Calculated properties

N-vacancy defect near the interface between Al2SiO5 and GaN(0001), 1.5 Å into the GaN from interface 1, the Ga face, (0001), of GaN against Al2SiO5, at a site bonded to 4 Ga by TASK (remark: one site in one model; a metastable level in HSE06; the defect moves or rebonds away from this site; includes a wider rearrangement of the stack; not converged with the cell's size; the same calculation in HSE06 missed its lab check) → defect transition level (+3/+2) above EV of GaN 2.18 eV, defect transition level (+2/+1) above EV of GaN 2.05 eV
interstitial O near the HfO2/GaN(0001) interface, 3.5 Å into the amorphous HfO2 from interface 1, the Ga face, (0001), of GaN against HfO2, bonded to 3 Hf + 1 O at charge 0, bonded to 4 Hf at charge -2 by HSE06 (remark: one site in one model; includes a wider rearrangement of the stack; not converged with the cell's size; this method missed its lab check) → defect transition level (0/-2) above EV of GaN 0.68 eV, EC − Et (0/-2, GaN) 2.53 eV, 0/-2 trap level above the valence band edge of amorphous HfO2 1.56 eV, CTL (0/-2) depth below the a-HfO2 CBM 4.00 eV
O vacancy decorated with 2 H atoms in the interfacial region of Al2O3 on GaN(0001), 2.7 Å into the amorphous Al2O3 from interface 1, the Ga face, (0001), of GaN against Al2O3 by HISS (remark: one site in one model; a metastable level in HSE06; the same calculation in HSE06 missed its lab check) → defect transition level (+1/0) above EV of GaN 1.03 eV
interfacial N dangling bond backed by three Ga, with F added, in Si3N4 on the polar faces of GaN, 1.1 Å into the GaN from interface 2, the N face, (000-1), of GaN against Si3N4 by HSE06 (remark: one site in one model; a lower structure may be missing; the passivant doesn't stay bonded at the defect; the defect moves or rebonds away from this site; a nearby site is lower; a lower state of another sort isn't counted; its depth differs with its charge; this method missed its lab check) → defect transition level (0/-1) above EV of GaN 0.92 eV
H interstitial at SiO2/polar GaN interfaces, 1.6 Å into the amorphous SiO2 from interface 1, the Ga face, (0001), of GaN against SiO2, bonded to 1 O at charge +1, bonded to 1 Ga at charge -1 by HSE06 (remark: one site in one model; this method missed its lab check) → defect transition level (+1/-1) above EV of GaN 2.48 eV, EC − Et (+1/-1, GaN) 0.73 eV, +1/-1 trap level above the valence band edge of amorphous SiO2 3.52 eV, CTL (+1/-1) depth below the a-SiO2 CBM 3.95 eV
a Ga vacancy near the interface of pseudomorphic Al0.5Ga0.5N on GaN(0001), 4.2 Å into the GaN from interface 2, the N face, (000-1), of GaN against Al0.5Ga0.5N, at a site bonded to 4 N by r2SCAN (remark: one site in one model; a metastable level in HSE06; the defect moves or rebonds away from this site; the same calculation in HSE06 missed its lab check) → defect transition level (+3/+2) above EV of GaN 0.33 eV